First-principles data

## rutile GeO2 [P42/mnm], vacancy of Ge, net spin 1 μB at charge -3 and 0 μB at charge -4
r2SCAN meta-GGA results
remark: such values missed their lab check
relaxation energy (charge -3, from the geometry of charge -4): 0.49 eV
Huang Rhys factor (charge -3, from the geometry of charge -4): 6.3
effective phonon energy (charge -3, along the -3/-4 configuration coordinate): 60 meV
relaxation energy (charge -4, from the geometry of charge -3): 0.52 eV
Huang Rhys factor (charge -4, from the geometry of charge -3): 6.6
effective phonon energy (charge -4, along the -3/-4 configuration coordinate): 65 meV

## otherwise clean InSb(110), reaction Cl* + H* → HCl(g) (recombinative desorption) at two top atoms that face each other across a trough (In-Cl and Sb-H), 1.80 nm² cell
HSE06-D3(BJ)//r²SCAN+rVV10 results
remark: not checked against measurements
reaction energy (to the separated products): 0.80 eV
reaction energy (to the adsorbed products, before desorption): 0.31 eV
desorption energy of the gaseous product: 0.50 eV

## α-Al2O3 [R-3c], carbon on the aluminum site, total magnetization (μB): 2 for q = +3, 1 for q = +2
HSE06 hybrid DFT results
remark: from an extrapolated curve; such values missed their lab check
relaxation energy (charge +3, from the geometry of charge +2): 1.17 eV
Huang Rhys factor (charge +3, from the geometry of charge +2): 18

## aqueous H3PO4 etching of the Hf–O bond of Hf(OH)3-OTi(OH)3 (cluster model of doped/mixed HfO2), extra explicit waters: 3, etchant: 1 M, path: new group binds to the metal first
r²SCAN-D4/SMD//B3LYP-D4 results
remark: this method missed its lab check; the change with temperature is unreliable; the metal has fewer neighbors than in many solids, so may react far more easily than its film; the metal may hold too few waters; ωB97M-V's barriers on metals are below measured ones; forms with a further bridge, which can be much lower, were left out
log10 of the Eyring rate per bond in s⁻¹ (80 °C, 1 mol/L of etchant): 2.4
log10 of the Eyring rate per bond in s⁻¹ (160 °C, 1 mol/L of etchant): 4.0

## reaction Ru(hfac)2(CO)2* → Ru(CF3C(O)CC(CF3)O)(hfac)(CO)2* + H* on Ru(0001) precovered with 5.0 O per nm², 1.59 nm² cell, hfac: hexafluoroacetylacetonate
RPBE//rev-vdW-DF2 results
remark: the barrier may be too high, as the path starts above the reactants' lowest state; any barrier to entering the layer is left out
energy of the transition state relative to the gas-phase reactant: 4.01 eV

## aqueous cleavage of the Si-C bond of Si(OH)3-CH2F (a cluster model of a low-k film, as made or after a plasma) by F⁻, 3 additional explicit water molecules, 1 M etchant, associative mechanism
LC-ωPBE-D3(BJ)/SMD//B3LYP-D4 results
remark: this method missed its lab check; the change with temperature is unreliable
log10 of the Eyring rate per bond in s⁻¹ (80 °C, 1 mol/L of etchant): -10.8

## the reaction Al(N(CH3)2)I2* → Al(N(CH3)2)I* + I* on Al-terminated D023-ZrAl3(110)
rev-vdW-DF2 results
remark: this method puts whole depositions too far uphill
reaction energy (each species adsorbed separately): -0.26 eV

## amorphous Ga-Zn oxide (Ga:Zn = 1:5), H atom (neighbours Zn at 1.66 Å (which has 3 O), Zn at 1.68 Å (4 O); nearest O at 2.61 and 2.78 Å) at interstitial H (charge -1; as H on metal; nearest metals Zn at 1.7 Å, Zn at 1.7 Å, Ga at 2.9 Å, Zn at 3.2 Å and Zn at 3.2 Å)
r2SCAN meta-GGA results
remark: such values missed their lab check, which had only other elements; a learned potential made the glass; usually not the lowest form at this charge
quadrupole coupling C_Q of ²H: -0.041 MHz
field-gradient asymmetry η: 0.75

## amorphous In-Ga-O with In:Ga = 1:1, Ga atom (bonded to 4 O; to 5 O without the defect; 2.28 Å from the defect) at interstitial H (charge -1; as a hydroxyl; nearest metals Ga at 2.3 Å, Ga at 2.6 Å, In at 2.6 Å, Ga at 2.6 Å and In at 2.7 Å)
HSE06 on r²SCAN geometries results
remark: such values missed their lab check; a learned potential made the glass; metals trap two of the electrons, and in HSE06 such forms are almost never as stable as charge +1; includes a lasting rearrangement of the glass
quadrupole coupling C_Q of ⁷¹Ga: 27.8 MHz

## β-Si3N4(0001) with 6.0 NH2 and 6.0 NH per nm², band of the bend of NH bonded to two Si (the higher in wavenumber of 2 such; one mode per cell) at the reacting site before the step N-H* + N-Hf(NH2)3* → (N)2Hf(NH2)2* + NH3 (earlier: HfCl4 binds at N-H and loses Cl as HCl, then NH3 replaces the grafted group's Cl with NH2, releasing HCl (three times)), 1.5 nm² cell
r²SCAN+rVV10 results
remark: not checked against measurements
infrared intensity (per cell, field normal to the surface): 0.0 km/mol

## surface reaction Si3H8* → SiH3SiH2SiH2* + H* on silicon-terminated NbSi2(10-12) precovered with 7.8 CH3O/nm², A = 1.53 nm²
harmonic transition-state theory on rev-vdW-DF2 results
remark: this method missed its lab check on clean surfaces' barriers; the barrier may be too high, as the path starts above the reactants' lowest state; the surface itself rearranges; the layer rearranges into a higher form than its reference, and a lower one may exist
log10 of the reaction probability per collision from the gas (300 °C, if the layer doesn't block it): -18.9

## a-Si2N2O with 1.7 NH2/nm², 3.4 OH/nm² and 3.4 NH/nm², Zr atom (bonded to 4 Cl, and to 2 N of the surface) of intact adsorbed ZrCl4, adsorbed at an areal density of 0.85/nm²
r²SCAN+rVV10 results
remark: one small patch, and a learned potential made the glass; the surface is metastable, as it has a lower form
shortest bond length Zr-Cl: 2.35 Å
longest bond length Zr-Cl: 2.45 Å
shortest bond length Zr-N (to the surface): 2.42 Å
longest bond length Zr-N (to the surface): 2.50 Å
height above the adsorbate-free surface's top heavy atom: 1.4 Å